First-principles data

## pristine am-InGaZnO4 surface, surface Zn atom (bonded to 3 O, and to O of the adsorbate; 1.3 Å below the adsorbate-free surface's top heavy atom) beside reacted H2O2 (split into HO2 (on Zn) and H (on O)), coverage 0.86 per nm²
r2SCAN ΔSCF on r2SCAN+rVV10 geometries results
remark: its lab check passed, but had no case like this; one small patch, and a learned potential made the glass; its calibration, in a metal, may not carry over; other products may be lower
Zn 2p3/2 XPS binding energy referred to the vacuum level of the surface before adsorption and calibrated to a single measured peak: 1027.74 eV

## hydroxyl-covered wurtzite-type ZnO(0001) bearing 5.6 bridge-bonded OH groups per square nanometer, surface Zn atom (bonded to 4 O; 1.3 Å below the adsorbate-free surface's top heavy atom; one of 2 alike) beside intact adsorbed MeOH, coverage 0.92 per nm²
r2SCAN ΔSCF on r2SCAN+rVV10 geometries results
remark: the slab has an unscreened polarization field; the slab's own field lowers the top's lines by roughly 0.2 eV against the substrate's; its calibration, in a metal, may not carry over; a bond of the surface opens
Zn 2p3/2 XPS binding energy referred to the vacuum level of the surface before adsorption and calibrated to a single measured peak: 1024.37 eV